crystal, space group, method, remark, formation energy [eV per atom]
Cu2HgSiSe2Te2, Aem2, hybrid DFT (HSE06), doubtful: it includes the strain energy of another functional's geometry, -0.29